crystal	symmetry	system	functional	remark	result
low-k organosilicate glass (SiCOH) with a 1:3 CH3:Si ratio (Si$_{30}$C$_{10}$O$_{55}$H$_{30}$ supercell)	-	one CO2 molecule, lowest-energy site in one cell, centered 3 Å from the nearest atom of the pristine glass, shortest contact O–H 2.72 Å	r2SCAN on r2SCAN+rVV10 geometries	not checked against measurements; the glass is a bond-switching model	E$_{sol}$ (vs. free gas, < 0 if bound) -0.17 eV
alpha-alumina	R-3c	substitutional fluorine on the oxygen site complexed with substitutional carbon on the aluminum site (FO–CAl), charge +2, C1 symmetry, local vibrational mode: the 3rd highest of 3, mostly of atoms other than the defect's C and F	HSE06 at r2SCAN's lattice	its lab check passed, but had no case like this	ν$_{harm}$ 1074 cm-1
gaseous NiHBr	-	name: bromohydridonickel	binary-encounter-Bethe (BEB) theory on Hartree-Fock orbitals with an ωB97M-V threshold	not checked against measurements; Hartree-Fock's electronic state may differ from DFT's	total electron ionization cross section at 100 eV 7.35 Å²; total electron ionization cross section at 200 eV 5.82 Å²; total electron ionization cross section at 500 eV 3.54 Å²; total electron ionization cross section at 1000 eV 2.21 Å²
β-silicon nitride	-	substitutional hafnium on the silicon site complexed with substitutional boron on the silicon site (HfSi–BSi), -1 charge state, slightly distorted from Cs to C1 symmetry	RPBE at r2SCAN's lattice	-	length of the shortest B–N bond at the defect center 1.523 Å